Within MS-B86bl, the (001) surface plane of Mg$_{3}$PdZn (C2/m, no. 12) (d$_{slab}$ = 11.3 Å) is found to have a density of states N(E) averaged over approximately E$_{F}$ ± 0.2 eV of 0.431 states/eV per atom.
The (101) surface of TiV5Mn4 (P4/mmm) (11.2 Å film) was studied in r2SCAN meta-GGA, where its density of states N(E) averaged over approximately E$_{F}$ ± 0.2 eV equals 0.724 states/eV per atom.
Within r2SCAN+rVV10, the (100) surface of Pt6Ni2Al (C2/m) (8.1 Å film) is found to have a net magnetization of 0.42 μB per atom.
Ag$_{3}$Cu (P4/nmm, no. 129) was studied in r2SCAN+SOC, where its density of states N(E) averaged over approximately E$_{F}$ ± 0.2 eV equals 0.277 states/eV per atom.
Within r2SCAN meta-GGA, Sb substituting for P in a sheet of AgP2VS6 (1 in 4) (remark: not the ground state) is found to have a total magnetic moment per cell of 4 Bohr magnetons and a highest spin magnetic moment among all atomic sites of 1.886 Bohr magnetons.
Within PET-MAD-S 1.6 (machine-learned potential), Mg$_{4}$NbPd$_{5}$ (P4/mmm, no. 123) is found to have a bulk modulus K of 103 GPa.
Within r2SCAN meta-GGA, a neutral Ga vacancy (site 1 of 4) in Ga7Al3 (P-1) (30-atom cell) is found to have a density of states N(E) averaged over approximately E$_{F}$ ± 0.4 eV of 0.376 states/eV per atom.
The (100) surface plane of Ag$_{2}$BBaSe$_{4}$ (I$\bar{4}$2m, no. 121) (d$_{slab}$ = 6.8 Å) was studied in r2SCAN meta-GGA, where its work function φ equals 5.23 eV.
Within GGA-PBEsol, BiLa$_{2}$Te (R$\bar{3}$m, no. 166) (remark: without LO-TO splitting) is found to have a highest-frequency Γ mode without LO–TO splitting of 141 cm^-1.
Within HSE06 hybrid DFT, fluorite-type F$_{2}$Ra is found to have a computed electronic band gap of 7.89 eV.
AuBa$_{3}$Ga (Fmmm, no. 69) was studied in r2SCAN+SOC, where its density of states N(E) averaged over approximately E$_{F}$ ± 0.4 eV equals 0.774 states/eV per atom.
A neutral Y vacancy (next to 1 Cu and 6 Pd) in CuPd$_{3}$Y$_{4}$ (Pmm2, no. 25) (supercell size: 32 atoms, reference: pure elements) was studied in PET-OMAD-S (machine-learned potential), where its E$_{f}$ equals 2.92 eV.